Simulation summary

crystal  system  functional  remark  B 1s core-level binding energy relative to EF (calibrated against one experimental peak) [eV]
bare Ir(111)  B atom (bonded to 3 C, and to 3 Ir of the surface) of intact adsorbed BMe3, coverage 0.98 per nm²  r²SCAN ΔSCF on r²SCAN+rVV10 geometries  its lab check passed, but had no case like this; at best metastable, as a reacted form is lower  189.06